{"compound": "ilmenite-type ZnGeO3(10-11)", "space_group": "R-3, No. 148", "system": "4.1 Å film", "method": "r2SCAN+D3(BJ)", "calculated lowest direct bandgap [eV]": 3.011}
{"compound": "AuCu4(010)", "space_group": "Immm, No. 71", "system": "3.5 Å film", "method": "DFT (LDA)", "work function [eV]": 4.65}
{"compound": "BaRhPtIn2(100)", "space_group": "P4/nmm, No. 129", "system": "4.6 Å film", "method": "optB88-vdW", "remark": "doubtful: it includes the strain energy of another functional's geometry", "specific surface energy [J m⁻²]": 0.91}
{"compound": "Zr2AlSi2", "space_group": "Immm", "system": "(100) surface, 7.7 Å film", "method": "BEEF-vdW", "remark": "doubtful: it includes the strain energy of another functional's geometry", "specific surface energy [J m⁻²]": 1.86}
{"compound": "AuAgIn", "space_group": "P4/nmm", "system": "(001) surface, 8.7 Å film", "method": "hybrid DFT (HSE06)", "calculated band gap [eV]": 0.00}
{"compound": "In2Ga2AsSb3", "space_group": "P3m1, No. 156", "system": "substitutional Te impurity at the As site, 1 in 4", "method": "DFT (r2SCAN)", "remark": "doubtful", "total spin magnetic moment of the cell [Bohr magnetons]": 0.444, "maximum spin magnetic moment on a single atom [Bohr magnetons]": 0.078}
{"compound": "Nb2Sn3S6Se4", "space_group": "Cm, No. 8", "method": "DFT (LDA)", "remark": "doubtful: the gap is so narrow that the bands may be crossed or inverted", "calculated band gap [eV]": 0.03}
{"compound": "GaAlBN3", "space_group": "Cmc21, No. 36", "system": "neutral Al-on-Ga antisite, 24-atom cell", "method": "r2SCAN+D3(BJ)-ATM", "calculated largest spacing between adjacent energy levels near the Fermi level [eV]": 4.396, "calculated HOMO-LUMO energy gap ΔE_HL [eV]": 4.396}
{"compound": "ZrNi2Si2(100)", "space_group": "P4/nmm, No. 129", "system": "5.7 Å film", "method": "DFT (r2SCAN)", "nearest-neighbor distance averaged over all atoms [Å]": 2.354, "slab thickness between the outermost nuclei [Å]": 4.306, "min. internuclear distance [Å]": 2.214}
{"compound": "Na2CdTiO4", "space_group": "I-4, No. 82", "method": "DFT (r2SCAN)", "formation enthalpy [eV per atom]": -2.26}
{"compound": "Ag4Al", "space_group": "I4/m", "system": "(110) surface, 13.5 Å film", "method": "DFT (LDA)", "remark": "doubtful: it includes the strain energy of another functional's geometry", "specific surface energy [J m⁻²]": 1.41}
{"compound": "Ca2GaSi", "space_group": "Amm2", "system": "(010) surface, 6.6 Å film", "method": "SevenNet-0 (machine-learned potential)", "specific surface energy [J m⁻²]": 0.74}
{"compound": "HfTi2Al4(101)", "space_group": "I4/mmm, No. 139", "system": "8.3 Å film", "method": "DFT (LDA)", "electronic DOS in a window of about ±0.2 eV centered on the Fermi energy [states/eV per atom]": 0.880}
{"compound": "AgMnSe2", "space_group": "P-3m1, No. 164", "method": "HSEsol", "maximum spin magnetic moment on a single atom [Bohr magnetons]": 4.368}
{"compound": "Mn2Hg5(100)", "space_group": "P4/mbm, No. 127", "system": "9.7 Å film", "method": "DFT (r2SCAN)", "work function [eV]": 4.07}
{"compound": "Nb2AuC", "space_group": "R-3m", "system": "neutral Nb vacancy, 28-atom cell", "method": "r2SCAN+SOC", "electronic DOS in a window of about ±0.4 eV centered on the Fermi energy [states/eV per atom]": 0.474}
{"compound": "BaSr2CrF8", "space_group": "P-1", "system": "neutral Cu interstitial, 36-atom cell", "method": "hybrid DFT (HSE06)", "calculated largest spacing between adjacent energy levels near the Fermi level [eV]": 2.717, "calculated HOMO-LUMO energy gap ΔE_HL [eV]": 2.717, "total spin magnetic moment of the cell [Bohr magnetons]": 11, "maximum spin magnetic moment on a single atom [Bohr magnetons]": 3.277}
{"compound": "Ru3B(110)", "space_group": "Cmcm, No. 63", "system": "5.3 Å film", "method": "r2SCAN+D3(BJ)-ATM+SOC", "work function [eV]": 4.38}
{"compound": "InBiO4", "space_group": "P2/c, No. 13", "method": "AM05", "remark": "doubtful", "calculated largest spacing between adjacent energy levels near the Fermi level [eV]": 1.184}
{"compound": "SnGeSeS", "space_group": "Pc, No. 7", "method": "rev-vdW-DF2", "excess enthalpy over a mechanical mixture of P21/c SnGeS2 and P21/c SnGeSe2 [meV per atom]": 6.298}
{"compound": "MgZn3S2Se2", "space_group": "Pm", "method": "SevenNet-0 (machine-learned potential)", "Voigt–Reuss–Hill shear modulus [GPa]": 22.56, "Young's modulus E in the Hill approximation [GPa]": 59.95, "Hill-averaged Poisson ratio": 0.329, "v_L (polycrystal) [km/s]": 4.673, "isotropic aggregate V_S [km/s]": 2.360, "elastic Debye temperature θ_D [K]": 278.3}
{"compound": "La6AlSb2", "space_group": "P-62m", "system": "(10-10) surface, 22.0 Å film", "method": "hybrid DFT (HSE06)", "work function [eV]": 2.74}
{"compound": "YAg6Al4", "space_group": "P-6m2, No. 187", "system": "substitutional Cd impurity at the Ag site (11-fold site), 1 in 18", "method": "hybrid DFT (HSE06)", "electronic DOS in a window of about ±0.4 eV centered on the Fermi energy [states/eV per atom]": 0.260}
{"compound": "FeAlSi", "space_group": "I4mm, No. 107", "system": "neutral Fe-on-Al antisite, 27-atom cell, from the pure elements", "method": "hybrid DFT (HSE06)", "remark": "doubtful: it includes the strain energy of another functional's geometry", "formation energy [eV]": 0.84}
{"compound": "La2Au4Al3Si", "space_group": "P-4m2", "system": "neutral Au vacancy (site 1 of 3), 30-atom cell", "method": "DFT (r2SCAN)", "average outward breathing displacement of the defect's nearest neighbours [Å]": -0.021, "max. displacement of host atoms [Å]": 0.131}
{"compound": "Ti2RuAu", "space_group": "P4/mmm", "system": "Ta substituting for Ti, 1 in 16", "method": "DFT (r2SCAN)", "electronic DOS in a window of about ±0.4 eV centered on the Fermi energy [states/eV per atom]": 0.783}
{"compound": "Hf2Ta5C7", "space_group": "R-3m, No. 166", "method": "AM05", "remark": "doubtful: it includes the strain energy of another functional's geometry", "formation enthalpy [eV per atom]": -0.77}
{"compound": "Ca5Ir3O12", "space_group": "P-62m, No. 189", "system": "substitutional Cd impurity at the Ca site (6-fold site), 1 in 10", "method": "DFT (r2SCAN)", "substitution energy E_sub [eV]": 4.62}
{"compound": "NiS2", "system": "sheet", "method": "hybrid DFT (HSE06)", "calculated largest spacing between adjacent energy levels near the Fermi level [eV]": 2.497, "calculated HOMO-LUMO energy gap ΔE_HL [eV]": 2.497}
{"compound": "AgAl5(10-10)", "space_group": "P-3m1, No. 164", "system": "5.0 Å film", "method": "DFT (r2SCAN)", "specific surface energy [J m⁻²]": 0.90}
{"compound": "RbHS(010)", "space_group": "P21/m, No. 11", "system": "20.2 Å film", "method": "r2SCAN+D3(BJ)", "calculated lowest direct bandgap [eV]": 3.598}
{"compound": "NiAu3(110)", "space_group": "P4/mmm, No. 123", "system": "4.1 Å film", "method": "DFT (r2SCAN)", "electronic DOS in a window of about ±0.2 eV centered on the Fermi energy [states/eV per atom]": 0.486, "spin polarization ratio near the Fermi energy [%]": -21.35, "maximum spin magnetic moment on a single atom [Bohr magnetons]": 1.095}